1. amorphous SiO2 with 4.1 OH/nm², reaction [C6H4N3]* + Mo(CO)6 → [C6H4N3]Mo(CO)5* + CO at a full inhibitor layer of benzotriazole (bound by benzotriazole + OH* → C6H4N3* + H2O; 2.1 per nm²), surface cell area 1.45 nm²: ωB97M-V//r²SCAN+rVV10 (remark: not checked against measurements; one patch of a glass that a learned potential made; the slab has a lower form) E(adsorbed products) − E(separated reactants) -0.28 eV, ΔE_r for non-interacting reactants going to non-interacting products -0.10 eV
2. reaction Rh(Cp)* + O* → Rh* + cyclo[CH(O)CHCHCHCH]* on Rh(211): optB88-vdW//rev-vdW-DF2 (remark: this method puts whole depositions too far uphill) ΔE_r (each adsorbed species calculated separately) 1.00 eV
3. reaction TaF* → Ta* + F* on N-terminated ε-TaN(10-11): optB88-vdW//rev-vdW-DF2 (remark: this method puts whole depositions too far uphill) ΔE_r (each adsorbed species calculated separately) 0.62 eV
4. amorphous Al2O3 with 7.2 OH/nm², reaction [C4H12NSi]* + Mo(C6H6)2 → [C4H12NSi]Mo(C6H6)* + C6H6 at a full inhibitor layer of bis(dimethylamino)dimethylsilane (bound by SiMe2(NMe2)2 + H* → SiC4H12N* + C2H7N; 1.8 per nm²), surface cell area 1.11 nm²: rev-vdW-DF2//r²SCAN+rVV10 (remark: not checked against measurements; a structure isn't fully relaxed; one patch of a glass that a learned potential made; the slab has a lower form) ΔE_r for non-interacting reactants going to non-interacting products 1.66 eV
5. 2×1-reconstructed Si0.5Ge0.5(100) surface, one F per dimer atom, etch step (*Ge)(*GeF)(*Si)SiF → the surface without it + SiF2(g) (SiF2 leaving, with its neighbour's F), initial first coordination shell of one Si: F, Si, Ge and Ge at 1.59, 2.36, 2.39 and 2.47 Å respectively, in-plane cell area 1.22 nm²: HSE06-D3(BJ)//r²SCAN+rVV10 (remark: not checked against measurements; one random arrangement of the alloy) E_rxn to the separated products, best site found 3.27 eV
6. bare Ru(0001), reaction [C2H3N3]* + Ru(tmm)(CO)3 → [C2H3N3]Ru(tmm)(CO)2* + CO (Ru(tmm)(CO)3 = tricarbonyl(trimethylenemethane)ruthenium) at a full inhibitor layer of 1,2,4-triazole (bound by triazole → C2H3N3*; 3.8 per nm²), less one molecule per cell,, 1.57 nm² cell: r²SCAN+rVV10 (remark: not checked against measurements; other bonds change too) ΔE_r for non-interacting reactants going to non-interacting products -1.35 eV
7. the reaction Al(dmap)(CH3)* → Al(CH3)* + dmap* on Al-terminated θ-CuAl2(001), dmap: 1-dimethylamino-2-propoxide: optB88-vdW//rev-vdW-DF2 (remark: this method puts whole depositions too far uphill) ΔE_r (each adsorbed species calculated separately) 0.31 eV
8. surface reaction Ir(C2H5)F5(ads) + H(ads) → IrF5(ads) + C2H6(ads) on Ir(111): rev-vdW-DF2 (remark: this method puts whole depositions too far uphill) ΔE_r (each adsorbed species calculated separately) -0.16 eV
9. dissociation of adsorbed SiH(CH3)2 into adsorbed Si(CH3)2 and H on Mo(110): rev-vdW-DF2 (remark: not checked against measurements) ΔE_r (each adsorbed species calculated separately) -0.13 eV
10. amorphous HfO2 with 6.7 OH/nm², reaction Hf(NMe2)4 → HfC8H24N4(H)* (in which the surface's O-H bond parts, with what it took from the surface in brackets; Hf(NMe2)4 = tetrakis(dimethylamido)hafnium) at a full inhibitor layer of ethanol (bound by EtOH + OH* → C2H5O* + H2O; 5.9 per nm²), surface cell area 1.19 nm²: optB88-vdW//r²SCAN+rVV10 (remark: not checked against measurements; a product has no bond to the surface, and might desorb; one patch of a glass that a learned potential made) E(adsorbed products) − E(separated reactants) 0.66 eV
11. cleavage of iodine from surface-bound SiI3CH3, with SiI2CH3 and I both staying adsorbed, on tetragonal WSi2(112) terminated by silicon: optB88-vdW//rev-vdW-DF2 (remark: not checked against measurements) ΔE_r (each adsorbed species calculated separately) -1.56 eV
12. reaction cyclo[C(CH2CH3)(Si)CHCHCHCH]* → (EtCp)* + Si* on Ni/Si-terminated NiSi(111): RPBE//rev-vdW-DF2 (remark: not checked against measurements) ΔE_r (each adsorbed species calculated separately) -0.74 eV
13. otherwise H-terminated Si(001)-2×1 with +3.0% in-plane strain, reaction Cl* + H* → HCl(g) (recombinative desorption) with one atom from each of two neighbouring top atoms that aren't dimerised (SiH-Cl and SiH-H), 2.51 nm² supercell: rev-vdW-DF2//r²SCAN+rVV10 (remark: not checked against measurements) net reaction energy to the desorbed, separated products 0.96 eV, reaction energy to the adsorbed products, before desorption 0.84 eV, desorption energy of the volatile product 0.12 eV
14. Al(CH3CH(CH2)CH3)(CH3)* → Al(CH3CH(CH2)CH3)* + CH3* on the Al-terminated Al3Ta(110) surface: RPBE//rev-vdW-DF2 (remark: this method puts whole depositions too far uphill) ΔE_r (each adsorbed species calculated separately) 0.08 eV
15. the reaction AlH(acac)* → AlH* + acac* on Co(0001), acac: acetylacetonate: optB88-vdW//rev-vdW-DF2 (remark: this method puts whole depositions too far uphill) ΔE_r (each adsorbed species calculated separately) 1.44 eV
16. the reaction AlH(CH3)2* + TiI4* → AlH(CH3)2I* + TiI3* on Al-terminated Al3Ti(110): RPBE//rev-vdW-DF2 (remark: this method puts whole depositions too far uphill; a bond is so stretched that an adsorbate may be little more than its pieces) ΔE_r (each adsorbed species calculated separately) -0.05 eV